Computed values

HSE06 on r²SCAN geometries predicts that a Zn atom (bonded to 4 O; 2.52 Å from the defect) at an O vacancy holding two H (charge +2; as one H on metal and a hydroxyl; the missing O was bonded to 3 In and 1 Ga; nearest metals In at 2.1 Å, In at 2.2 Å, Ga at 2.3 Å, In at 2.4 Å and Ga at 3.4 Å) in InGaZnO4 in the amorphous phase (remark: such values missed their lab check; a learned potential made the glass) has a C_Q (e²qQ/h) of ⁶⁷Zn of 16.3 MHz.
LAK on r²SCAN geometries predicts that a Zn atom (bonded to 5 O; to 4 O without the defect; 2.05 Å from the defect) at an O vacancy holding one H (charge -1; as H on metal; the missing O was bonded to 1 Ga and 3 Zn; nearest metals Ga at 1.7 Å, Zn at 2.0 Å, Zn at 2.5 Å, Zn at 2.6 Å and Zn at 3.3 Å) in amorphous In-Ga-Zn oxide (In:Ga:Zn = 1:1:4) (remark: such values missed their lab check; a learned potential made the glass; it may ionize in a larger cell; metals trap two of the electrons, and in HSE06 such forms are almost never as stable as charge +1; includes a lasting rearrangement of the glass) has a C_Q (e²qQ/h) of ⁶⁷Zn of 17.0 MHz.
LAK on r²SCAN geometries gives a Zn atom (bonded to 4 O; 3.90 Å from the defect) at interstitial H (charge -1; as a hydroxyl; nearest metals Zn at 2.7 Å, In at 2.7 Å, In at 2.8 Å, Zn at 2.8 Å and In at 3.0 Å) in a-InZnO (In:Zn = 1:1) (remark: such values missed their lab check; a learned potential made the glass; it may ionize in a larger cell; metals trap two of the electrons, and in HSE06 such forms are almost never as stable as charge +1; includes a lasting rearrangement of the glass) a C_Q (e²qQ/h) of ⁶⁷Zn of 24.4 MHz.
HSE06 on r²SCAN geometries gives a Zn atom (bonded to 5 O; 3.74 Å from the defect) at an O vacancy holding two H (charge +2; as one H on metal and a hydroxyl; the missing O was bonded to 1 In, 1 Ga and 2 Zn; nearest metals Ga at 1.9 Å, Zn at 2.0 Å, Zn at 2.2 Å, In at 3.1 Å and Ga at 3.5 Å) in amorphous In-Ga-Zn oxide (In:Ga:Zn = 1:3:6) (remark: such values missed their lab check; a learned potential made the glass) a C_Q (e²qQ/h) of ⁶⁷Zn of 19.2 MHz.
LAK on r²SCAN geometries predicts that a Zn atom (bonded to 4 O at 1.91 to 2.05 Å) (the higher in coupling of 2 such) in a-GaZnO (Ga:Zn = 1:5) (defect-free, quenched sample 2) (remark: such values missed their lab check; a learned potential made the glass) has a C_Q (e²qQ/h) of ⁶⁷Zn of 17.5 MHz.
LAK on r²SCAN geometries gives a Zn atom (bonded to 4 O; 2.30 Å from the defect) at interstitial H (charge -1; as a hydroxyl; nearest metals Zn at 2.3 Å, Zn at 2.3 Å, Zn at 2.4 Å, Zn at 2.5 Å and Zn at 2.7 Å) in a-InZnO (In:Zn = 1:3) (remark: such values missed their lab check; a learned potential made the glass; it may ionize in a larger cell; metals trap two of the electrons, and in HSE06 such forms are almost never as stable as charge +1; includes a lasting rearrangement of the glass) a C_Q (e²qQ/h) of ⁶⁷Zn of 26.8 MHz.
LAK on r²SCAN geometries gives a Zn atom (bonded to 4 O; 3.19 Å from the defect) (the higher in coupling of 2 such) at an O vacancy holding two H (charge 0; as two H on metals; the missing O was bonded to 2 In and 1 Ga; nearest metals Ga at 1.8 Å, In at 2.1 Å, Zn at 3.0 Å, In at 3.2 Å and Zn at 3.4 Å) in amorphous mixed oxide of indium, gallium and zinc in the atomic proportions 5:1:6 (remark: such values missed their lab check; a learned potential made the glass; includes a lasting rearrangement of the glass) a C_Q (e²qQ/h) of ⁶⁷Zn of -17.8 MHz.
HSE06 on r²SCAN geometries gives a Zn atom (bonded to 5 O at 1.93 to 2.38 Å) in amorphous mixed oxide of indium, gallium and zinc in the atomic proportions 1:3:2 (defect-free, quenched sample 3) (remark: such values missed their lab check; a learned potential made the glass) a C_Q (e²qQ/h) of ⁶⁷Zn of 17.5 MHz.
HSE06 on r²SCAN geometries gives a Zn atom (neighbours O at 1.85, 1.90 and 1.92 Å; nearest metal Zn at 2.72 Å; 1.73 Å from the defect) at an O vacancy (charge +2; the missing O was bonded to 2 In and 2 Zn; nearest metals Zn at 1.7 Å, In at 2.6 Å, Ga at 3.0 Å, Zn at 3.1 Å and Zn at 3.2 Å) in amorphous mixed oxide of indium, gallium and zinc in the atomic proportions 1:1:2 (remark: such values missed their lab check; a learned potential made the glass; includes a lasting rearrangement of the glass) a C_Q (e²qQ/h) of ⁶⁷Zn of 58.4 MHz and a quadrupole asymmetry parameter η of 0.27.
HSE06 on r²SCAN geometries gives a Zn atom (with a share of the trapped electrons; neighbours O at 1.96, 2.06 and 2.07 Å; nearest metal In at 2.62 Å; 2.63 Å from the defect) at interstitial H (charge -1; as a hydroxyl; nearest metals Zn at 2.3 Å, Zn at 2.6 Å, Zn at 2.6 Å, Zn at 2.6 Å and Zn at 2.7 Å) in amorphous In-Zn oxide (In:Zn = 1:2) (remark: such values missed their lab check; a learned potential made the glass; it may ionize in a larger cell; metals trap two of the electrons, and in HSE06 such forms are almost never as stable as charge +1) a C_Q (e²qQ/h) of ⁶⁷Zn of 23.4 MHz and a quadrupole asymmetry parameter η of 0.54.
r²SCAN predicts that a Zn atom (bonded to 4 O at 1.87 to 2.26 Å) in amorphous mixed oxide of indium, gallium and zinc in the atomic proportions 1:2:1 (defect-free, quenched sample 4) (remark: such values missed their lab check; a learned potential made the glass) has a C_Q (e²qQ/h) of ⁶⁷Zn of 39.6 MHz and a quadrupole asymmetry parameter η of 0.69.
r²SCAN gives a Zn atom (bonded to 4 O at 1.92 to 2.02 Å) in a-InZnO (In:Zn = 1:5) (defect-free, quenched sample 2) (remark: such values missed their lab check; a learned potential made the glass) a C_Q (e²qQ/h) of ⁶⁷Zn of 14.3 MHz and a quadrupole asymmetry parameter η of 0.38.